DFT results

r2SCAN+U shifted to the HSE06 gap predicts that Mg$_{2}$NiO$_{3}$ [C2/m, #12] has a long-wavelength index of refraction of 1.82, an electronic contribution to the dielectric constant of 3.30, a refractive index at 589 nm of 1.84, a zero-frequency electronic birefringence Δn(0) of 0.004, a 589 nm birefringence of 0.005 and a V-number of 48.

r2SCAN+rVV10 shifted to the HSE06 gap gives BeIBr [Ima2, #46] a long-wavelength index of refraction of 1.88, an electronic contribution to the dielectric constant of 3.54, a refractive index at 589 nm of 1.92, a zero-frequency electronic birefringence Δn(0) of 0.062, a 589 nm birefringence of 0.067 and a V-number of 33.

r2SCAN+U+rVV10 shifted to the HSE06 gap predicts that C$_{22}$H$_{34}$CoN$_{2}$O$_{20}$Zn [P$\bar{1}$, #2] has a long-wavelength index of refraction of 1.69, an electronic contribution to the dielectric constant of 2.84, a refractive index at 589 nm of 1.72, a zero-frequency electronic birefringence Δn(0) of 0.268, a 589 nm birefringence of 0.300 and a V-number of 28.

r2SCAN shifted to the HSE06 gap + SOC predicts that phosgenite-type lead bromocarbonate has a long-wavelength index of refraction of 2.25, an electronic contribution to the dielectric constant of 5.05, a refractive index at 589 nm of 2.37, a zero-frequency electronic birefringence Δn(0) of 0.047, a 589 nm birefringence of 0.072 and a V-number of 13.